At the r²SCAN with independent particles and HSE06's gap, at long wavelengths level, Sr2Al2O5 (Pbca) (gap: HSE06, wavelength: 589, thickness: 500) shows an independent-particle refractive index in the long-wavelength limit of 1.71 and a zero-frequency birefringence at the independent-particle level of 0.017.
When BPO4 (I-4) is measured, the refractive index is 1.597 (high-cristobalite type, at 589 nm, mean index) and the size of the birefringence is 0.0056 (at 589 nm). According to r²SCAN with independent particles and HSE06's gap, at long wavelengths, cristobalite-type BPO4 (I-4) (gap: HSE06, wavelength: 589, thickness: 500) has an independent-particle refractive index in the long-wavelength limit of 1.585 and a zero-frequency birefringence at the independent-particle level of 0.012.